| Crystal | System | Functional | Remark | Result |
|---|---|---|---|---|
| undercoordinated Si atom with three C neighbours near the interface of 4H-SiC/SiO$_{2}$ on the polar faces of the 4H-SiC | 0.8 Å into the 4H-SiC from interface 1, the Si face, (0001), of 4H-SiC against SiO2, total charge 0, reaction: Si• + HCl → Si-Cl + H | LC-ωPBE | one path at one site in one model; the released atom ends up bonded, not free; an end point may not be fully relaxed; the reactants have a lower arrangement; not checked against measurements | initial-state energy relative to the isolated neutral dangling bond and gas-phase HCl 0.78 eV |
| W at the Σ11 STGB (boundary plane (113), tilt axis [1-10]) in fcc Cu | solute coverage of 1.18 nm⁻² | DFT (PBEsol) | the same calculation in r2SCAN missed its lab check | lowest segregation energy E$_{seg}$,min with respect to the most stable solute site in bulk Cu (negative if bound) -0.21 eV |